r2SCAN+rVV10 on rescaled rev-vdW-DF2 geometries predicts that F in place of one Rh atom 4.3 Å below the Rh(111) surface (remark: the same calculation in rev-vdW-DF2 missed its lab check on pure metals; the slab may have a lower magnetic state) has a substitution energy of F for Rh (F referenced to gas-phase HF minus ½ H$_2$, Rh to solid Rh) of 3.78 eV.
BEEF-vdW on rescaled rev-vdW-DF2 geometries predicts that Ta in place of one Cu atom 3.5 Å below the Al-terminated θ-CuAl2(001) surface (remark: the same calculation in rev-vdW-DF2 missed its lab check on pure metals; a whole plane shifted sideways, so it may depend on the slab's size) has a formation energy of substitutional Ta on the Cu site (referenced to the elemental solids) of 1.72 eV.
RPBE on rescaled rev-vdW-DF2 geometries predicts that Ru-doped Ta(110) (one substitutional dopant, site 2.2 Å below the surface) (remark: the same calculation in rev-vdW-DF2 missed its lab check on pure metals) has a formation energy of substitutional Ru on the Ta site (referenced to the elemental solids) of -0.84 eV and an energy of segregation from the corresponding site 4.6 Å deep to this site (negative if favorable) of 0.30 eV.
BEEF-vdW on rescaled rev-vdW-DF2 geometries predicts that Sb-doped W(110) (one substitutional dopant, site 2.2 Å below the surface) (remark: the same calculation in rev-vdW-DF2 missed its lab check on pure metals) has an energy change on replacing one tungsten atom with antimony drawn from gaseous SbH$_3$ less 3/2 H$_2$, the removed atom going to solid tungsten of 1.02 eV and an energy of segregation from the corresponding site 4.4 Å deep to this site (negative if favorable) of 0.18 eV.
r2SCAN+rVV10 on rescaled rev-vdW-DF2 geometries gives substitutional In at the Ru site 4.3 Å below the Al-terminated RuAl(100) surface (remark: the same calculation in rev-vdW-DF2 missed its lab check on pure metals) an energy change on replacing one ruthenium atom with indium drawn from gaseous InH$_3$ less 3/2 H$_2$, the removed atom going to solid ruthenium of -1.13 eV.
rev-vdW-DF2 predicts that substitutional Hf at the Mo site 1.5 Å below the Si-terminated Mo$_3$Si(110) surface (remark: this method missed its lab check on pure metals) has a formation energy of substitutional Hf on the Mo site (referenced to the elemental solids) of -0.24 eV and an energy of segregation from the corresponding site 4.1 Å deep to this site (negative if favorable) of -0.09 eV.
RPBE on rescaled rev-vdW-DF2 geometries gives one S atom filling a single Si vacancy in the top atomic layer of the Si-terminated (10$\bar{1}$2) facet of TaSi$_2$ (S does not stay on-site when relaxed) (remark: the same calculation in rev-vdW-DF2 missed its lab check on pure metals) a substitution energy of S for Si (S referenced to gas-phase H$_2$S minus H$_2$, Si to solid Si) of -0.52 eV and an energy of segregation from the corresponding site 4.2 Å deep to this site (negative if favorable) of -1.76 eV.
PBEsol on r2SCAN geometries predicts that substitutional Si on the Ti site in amorphous Ti$_{35}$Al$_{15}$N$_{50}$ (unweighted average over sites) (remark: not checked against measurements; a learned potential made the glass) has a site-substitution energy against elemental bulk Si and Ti of 2.25 eV.
rev-vdW-DF2 gives Ti in place of one Mo atom 4.0 Å below the stepped Mo(321) surface (remark: this method missed its lab check on pure metals) a formation energy of substitutional Ti on the Mo site (referenced to the elemental solids) of -0.85 eV.
RPBE on rescaled rev-vdW-DF2 geometries predicts that Mg-doped Ir(100) (one substitutional dopant, site 3.8 Å below the surface) (remark: the same calculation in rev-vdW-DF2 missed its lab check on pure metals; the real surface reconstructs, unlike this one) has a formation energy of substitutional Mg on the Ir site (referenced to the elemental solids) of -0.55 eV.
r2SCAN+rVV10 on rescaled rev-vdW-DF2 geometries predicts that one Ge atom replacing one Si atom 1.5 Å under the Si-terminated (111) face of CoSi$_2$ (remark: the same calculation in rev-vdW-DF2 missed its lab check on pure metals; the thin clean slab is slightly more stable with its upper planes slid) has a formation energy of substitutional Ge on the Si site (referenced to the elemental solids) of 0.77 eV and an energy of segregation from the corresponding site 6.1 Å deep to this site (negative if favorable) of 0.04 eV.
BEEF-vdW on rescaled rev-vdW-DF2 geometries gives substitutional As at the Ti site 1.3 Å below the Al-terminated Al$_3$Ti(110) surface (As does not stay on-site when relaxed) (remark: the same calculation in rev-vdW-DF2 missed its lab check on pure metals) an energy change on replacing one titanium atom with arsenic drawn from gaseous AsH$_3$ less 3/2 H$_2$, the removed atom going to solid titanium of 1.07 eV and an energy of segregation from the corresponding site 4.0 Å deep to this site (negative if favorable) of -0.15 eV.
BEEF-vdW on rescaled rev-vdW-DF2 geometries predicts that C-doped Ru(0001) (one substitutional dopant, site 4.2 Å below the surface) (C does not stay on-site when relaxed) (remark: the same calculation in rev-vdW-DF2 missed its lab check on pure metals) has a reaction energy for C substitution on the Ru site, consuming CH$_4$(g) and producing 2 H$_2$(g) and Ru(s) of 4.52 eV.
RPBE on rescaled rev-vdW-DF2 geometries gives substitutional Pt at the Ta site 1.3 Å below the Al-terminated Al$_3$Ta(110) surface (remark: the same calculation in rev-vdW-DF2 missed its lab check on pure metals) a formation energy of substitutional Pt on the Ta site (referenced to the elemental solids) of -0.13 eV and an energy of segregation from the corresponding site 4.0 Å deep to this site (negative if favorable) of 0.19 eV.
rev-vdW-DF2 predicts that As in place of one Ti atom 4.6 Å below the Si/Ti-terminated C54-TiSi2(131) surface (axes a < b < c) (remark: this method missed its lab check on pure metals) has an energy change on replacing one titanium atom with arsenic drawn from gaseous AsH$_3$ less 3/2 H$_2$, the removed atom going to solid titanium of 3.09 eV.
r2SCAN+rVV10 on rescaled rev-vdW-DF2 geometries predicts that C in place of one Co atom 3.0 Å below the Co/Si-terminated CoSi(100) surface (C relaxes off the site) (remark: the same calculation in rev-vdW-DF2 missed its lab check on pure metals; the slab may have a lower magnetic state; the clean slab may be magnetic; metastable, as the impurity lies lower away from the site) has an E$_f$(C_Co) referenced to CH$_4$(g) − 2 H$_2$(g) and to FM bulk Co of 4.60 eV.
BEEF-vdW on rescaled rev-vdW-DF2 geometries gives Hf-doped Pd(111) (one substitutional dopant, site 4.5 Å below the surface) (remark: the same calculation in rev-vdW-DF2 missed its lab check on pure metals) a formation energy of substitutional Hf on the Pd site (referenced to the elemental solids) of -4.08 eV.
RPBE on rescaled rev-vdW-DF2 geometries gives Br in place of one Si atom in the top plane of the Si-terminated hexagonal MoSi2(10-11) surface (Br does not stay on-site when relaxed) (remark: the same calculation in rev-vdW-DF2 missed its lab check on pure metals) a substitution energy of Br for Si (Br referenced to gas-phase HBr minus ½ H$_2$, Si to solid Si) of -0.12 eV and an energy of segregation from the corresponding site 4.5 Å deep to this site (negative if favorable) of -4.98 eV.
r2SCAN+rVV10 on rescaled rev-vdW-DF2 geometries gives Mg in place of one W atom 5.1 Å below the Si-terminated tetragonal WSi2(112) surface (remark: the same calculation in rev-vdW-DF2 missed its lab check on pure metals) a formation energy of substitutional Mg on the W site (referenced to the elemental solids) of 2.50 eV.
r2SCAN+rVV10 on rescaled rev-vdW-DF2 geometries gives one Ta atom replacing one Si atom 1.4 Å under the Si-terminated (111) face of NiSi$_2$ (remark: the same calculation in rev-vdW-DF2 missed its lab check on pure metals) a formation energy of substitutional Ta on the Si site (referenced to the elemental solids) of 1.23 eV and an energy of segregation from the corresponding site 4.6 Å deep to this site (negative if favorable) of 0.22 eV.
r2SCAN gives substitutional Cu on the W site in amorphous WSi$_2$ (unweighted average over sites) (remark: not checked against measurements; a learned potential made the glass) a site-substitution energy against elemental bulk Cu and W of 1.04 eV.
rev-vdW-DF2 predicts that Ni/Si-terminated NiSi(010) with one Si atom 1.6 Å below the surface replaced by Ti (indexed with b < a < c) (remark: this method missed its lab check on pure metals) has a formation energy of substitutional Ti on the Si site (referenced to the elemental solids) of 0.35 eV and an energy of segregation from the corresponding site 5.0 Å deep to this site (negative if favorable) of -0.39 eV.
r2SCAN+rVV10 on rescaled rev-vdW-DF2 geometries predicts that one Ga atom filling a single Si vacancy in the top atomic layer of the Si-terminated (10$\bar{1}$2) facet of NbSi$_2$ (remark: the same calculation in rev-vdW-DF2 missed its lab check on pure metals) has an energy change on replacing one silicon atom with gallium drawn from gaseous GaH$_3$ less 3/2 H$_2$, the removed atom going to solid silicon of -1.13 eV and an energy of segregation from the corresponding site 4.1 Å deep to this site (negative if favorable) of -0.08 eV.
rev-vdW-DF2 predicts that one F atom in Pt(111) (substitutional site, top surface layer) (F does not stay on-site when relaxed) (remark: this method missed its lab check on pure metals) has a substitution energy of F for Pt (F referenced to gas-phase HF minus ½ H$_2$, Pt to solid Pt) of 1.50 eV and an energy of segregation from the corresponding site 4.6 Å deep to this site (negative if favorable) of -1.46 eV.
BEEF-vdW on rescaled rev-vdW-DF2 geometries predicts that F in place of one Sc atom in the top plane of the Sc-terminated ScSi(010) surface (axes c < a < b, F relaxes off the site) (remark: the same calculation in rev-vdW-DF2 missed its lab check on pure metals; run without spin, though it may be magnetic; metastable, as the impurity lies over 1 eV lower away from the site) has a substitution energy of F for Sc (F referenced to gas-phase HF minus ½ H$_2$, Sc to solid Sc) of 2.52 eV and an energy of segregation from the corresponding site 4.8 Å deep to this site (negative if favorable) of 0.08 eV.
RPBE on rescaled rev-vdW-DF2 geometries gives Cl in place of one Ni atom 4.2 Å below the Al/Ni-terminated NiAl(110) surface (remark: the same calculation in rev-vdW-DF2 missed its lab check on pure metals) a substitution energy with Cl referenced to HCl(g) − ½ H$_2$(g) and Ni to ferromagnetic bulk Ni of 4.58 eV.
PBEsol on r2SCAN geometries gives substitutional Na on the Ta site in amorphous Ru$_{37}$Ta$_{37}$N$_{26}$ (unweighted average over sites) (remark: not checked against measurements; a learned potential made the glass; only 2 sites gave a value) a site-substitution energy against elemental bulk Na and Ta of 2.44 eV.
RPBE on rescaled rev-vdW-DF2 geometries gives the Al$_3$Sc(111) slab with one F atom substituted at the Al site 4.9 Å below its Al/Sc-terminated surface (F does not stay on-site when relaxed) (remark: the same calculation in rev-vdW-DF2 missed its lab check on pure metals) a substitution energy of F for Al (F referenced to gas-phase HF minus ½ H$_2$, Al to solid Al) of 1.19 eV.
r2SCAN+rVV10 on rescaled rev-vdW-DF2 geometries predicts that substitutional Sb at the Zr site 4.6 Å below the Si-terminated ZrSi$_2$(021) surface (axes c < a < b) (remark: the same calculation in rev-vdW-DF2 missed its lab check on pure metals; metastable, as a structure with a displaced host atom lies lower) has an energy change on replacing one zirconium atom with antimony drawn from gaseous SbH$_3$ less 3/2 H$_2$, the removed atom going to solid zirconium of 3.92 eV.
RPBE on rescaled rev-vdW-DF2 geometries predicts that Al/Co-terminated CoAl(110) with one Co atom 4.1 Å below the surface replaced by Cu (remark: the same calculation in rev-vdW-DF2 missed its lab check on pure metals) has a substitution energy of Cu for Co relative to solid Cu and ferromagnetic bulk Co of 0.95 eV.
r2SCAN+rVV10 on rescaled rev-vdW-DF2 geometries gives one Zn atom filling a single Si vacancy in the top atomic layer of the Si-terminated (011) facet of IrSi (indexed with b < a < c) (remark: the same calculation in rev-vdW-DF2 missed its lab check on pure metals) a formation energy of substitutional Zn on the Si site (referenced to the elemental solids) of 0.94 eV and an energy of segregation from the corresponding site 4.5 Å deep to this site (negative if favorable) of -0.81 eV.
r2SCAN+rVV10 on rescaled rev-vdW-DF2 geometries predicts that Mo-doped Nb(110) (one substitutional dopant, site 2.2 Å below the surface) (remark: the same calculation in rev-vdW-DF2 missed its lab check on pure metals) has a formation energy of substitutional Mo on the Nb site (referenced to the elemental solids) of -0.20 eV and an energy of segregation from the corresponding site 4.6 Å deep to this site (negative if favorable) of 0.08 eV.